DFT results

According to r2SCAN ΔSCF on r2SCAN+rVV10 geometries, a Ta atom (in C8H24N4Ta; bonded to 4 N, and to 2 O of the surface) of the adsorbed product of the step O-H* + Ta(NMe2)5 → O-Ta(NMe2)4* + HNMe2 on monoclinic HfO2(-111) hydroxylated to 2.3 bridged and 2.3 terminal OH groups/nm² (adsorbate coverage of 0.76 per nm²) (remark: not checked against measurements; the product may have lower forms; less sure for a transition metal in a compound) has a Ta 4f7/2 binding energy shift with respect to the Ta atom bonded to 5 N in Ta(NMe2)5 vapour of 0.80 eV, an initial-state part of the Ta 4f7/2 shift (relative to Ta bonded to 5 N in gaseous Ta(NMe2)5) of 1.65 eV and a final-state (screening) part of the Ta 4f7/2 shift (relative to Ta bonded to 5 N in gaseous Ta(NMe2)5) of -0.85 eV.